Ga2Se3 in I41md / DFT-r2SCAN / ΔE_f -0.69 eV per atom [experiment: Ga2Se3 (cubic, F-43m): formation enthalpy -408.8 kJ/mol (298 K)]
VMn2Al in Fm-3m / SevenNet-0 (machine-learned potential) / ΔE_f -0.32 eV per atom